DFT results

At the r2SCAN+U level, BiCrSbO6 (P4_2nm) shows a volume of 12.2 Å³/atom. According to r2SCAN+rVV10, LiCuCl4 (P2_1/c) has a volume of 20.3 Å³/atom.